DFT results

When Pb2InTe2I (#63) (orbitals: I In Pb Te) is calculated with r2SCAN+rVV10, the In p contribution to the monolayer conduction band minimum is 11 %, the Pb s contribution to the monolayer conduction band minimum is 0.00 %, the Pb p contribution to the monolayer conduction band minimum is 70 %, the Te s contribution to the monolayer conduction band minimum is 6 % and the Te p contribution to the monolayer conduction band minimum is 2 %.